Simulation summary

α-cristobalite SiO<sub>2</sub> (101) with silanol number α<sub>OH</sub> = 4.9 nm⁻² (single silanols), O atom (in C4H10AlO4; bonded to 2 O) of the adsorbed product of the step O-AlMe(OiPr)* + O3 → O-Al(OiPr)(CH2-OOOH)* (earlier: AlMe2(OiPr) monomer binds at O-H and loses Me as CH4), coverage = 0.61/nm2
functional: HSE06 ΔSCF on r2SCAN+rVV10 geometries
remark: its lab check passed, but had no case like this; the product may have lower forms; less sure, as electrons probably drifted into a level that the hole pulls down
core-level O 1s binding energy (from the vacuum level of the adsorbate-free surface, calibrated to one measured line): 541.44 eV
core-level O 1s binding-energy shift (relative to the substrate's own line): 3.48 eV